First-principles data

formula & symmetry & system & functional & volume [Å³/atom] \\
\hline
Ba$_2$InBi$_5$ & I4mm & - & PET-OMat-S (machine-learned potential) & 34.9 \\
Hf$_8$NiCo$_3$ & P4/mmm & +2.25% biaxial strain in the (001) plane & PET-OMat-S (machine-learned potential) & 18.1 \\
Cu$_2$InAlSe$_4$ & Ama2 & - & DFT-PBEsol & 22.7 \\
BaSrNi$_2$Zn$_2$Ge$_4$ & C222 & at 4 GPa & DFT-PBEsol & 18.0 \\
Mo$_5$Ru$_3$Ni$_2$ & Cm & at 2.5 GPa & DFT-PBEsol & 13.7 \\
Hf2TaSe6 & R-3 & -0.8% biaxial strain in the (0001) plane & r2SCAN+D3(BJ) & 23.6 \\
InAlZnO4 & R3m & - & DFT-PBEsol & 11.2 \\
Ca2LuSbO6 & C2/m & - & PBEsol+D3 & 12.8 \\
Ba2ScSnO6 & P4/mmm & P4/mmm order with 33% unlike pairs & DFT-r2SCAN & 14.4 \\
Ga$_2$Al$_2$N$_3$Sb & Cm & - & r2SCAN+rVV10 & 16.6 \\
Co$_3$PO$_8$ & R$\bar{3}$m & at 20 GPa & DFT-r2SCAN & 8.7 \\
Pb$_4$Zn$_2$Se$_5$Te & P$\bar{3}$m1 & - & r2SCAN+SOC & 26.4 \\
IrIn$_2$ & Fddd & +3% biaxial strain in the (001) plane & DFT-HSE06 & 20.6 \\
CsRbK$_2$Cl$_4$ & P2/m & - & DFT-r2SCAN & 35.2 \\
Mg$_3$Cd$_2$ZnTe$_6$ & P$\bar{4}$m2 & +0.5% uniaxial strain along [001] & DFT-r2SCAN & 33.4 \\
Nb$_2$Mo$_2$CN$_3$ & P3m1 & at 3 GPa & DFT-PBEsol & 10.3 \\